Calculations on the reaction Ir(C2H4)2Cp(g) + 6 chd(g) → Ir(s) + 7 C6H6(g) + 7/2 H2(g) + 3 CH4(g) (chd: 1,3-cyclohexadiene) with rev-vdW-DF2 (remark: this method missed its lab check, putting depositions too far uphill) yield a reaction energy (electronic) of -5.56 eV, a Gibbs free energy change at 200 °C for gaseous reactants and products each at 1 bar of -10.05 eV, a Gibbs free energy change at 300 °C for gaseous reactants and products each at 1 bar of -10.80 eV and a Gibbs free energy change at 400 °C for gaseous reactants and products each at 1 bar of -11.57 eV. With RPBE//rev-vdW-DF2, we obtain for the reaction Rh(Me-amd)(CO)2(g) + N2H4(g) → Rh(s) + 4 HCN(g) + 2 CO(g) + 9/2 H2(g) (Me-amd: N,N'-dimethylacetamidinate) (remark: this method missed its lab check, putting depositions too far uphill) a reaction energy (electronic) of 6.41 eV, a Gibbs free energy change at 200 °C for gaseous reactants and products each at 1 bar of -0.51 eV, a Gibbs free energy change at 300 °C for gaseous reactants and products each at 1 bar of -1.67 eV and a Gibbs free energy change at 400 °C for gaseous reactants and products each at 1 bar of -2.84 eV.